* O vacancy with added H near the interface of SiO2 on the polar faces of 4H-SiC, 0.9 Å into the amorphous SiO$_{2}$ from interface 1, the Si face (0001) of 4H-SiC against SiO$_{2}$: HISS (remark: one site in one model; one charge is only metastable; the passivant doesn't stay bonded at the defect; the same calculation in HSE06 missed its lab check) trap energy E$_{T}$ − E$_{V}$ for the +3/+1 transition, with E$_{V}$ of 4H-SiC -0.09 eV, trap energy E$_{T}$ − E$_{V}$ for the +2/+1 transition, with E$_{V}$ of 4H-SiC -1.23 eV